First-principles data

Calculations on an ordered monolayer of C6H6O (R-OH → RO* + H*, R = phenyl, H* on a surface anion) on pristine (0001) surface of hexagonal La$_2$O$_3$ (packing density 4.99 molecules/nm², 2 per supercell) with rev-vdW-DF2 (remark: this kind of calculation missed its lab check; includes a rearrangement of the surface) yield a monolayer thickness (from the uncoated surface's top atom to the molecules', not counting H) of 5.0 Å.